Simulation summary

La4SeS3O4 (space group Cm, no. 8) | AM05 (remark: doubtful: it includes the strain energy of another functional's geometry) | energy of mixing from LaSO and LaSeO in the Cmce structure: 3.517 meV/atom